Calculated properties

a-InGaZnO4 with interstitial H, H bound to a pair of Zn atoms at distances of 1.61 and 1.77 Å, q = -1, no O closer to H than the one at 2.41 Å by DFT-r2SCAN (remark: a learned potential made the glass; this method's wavenumbers just missed their lab check) → highest harmonic vibrational frequency of H 1702 1/cm, Bader charge of H -0.45 e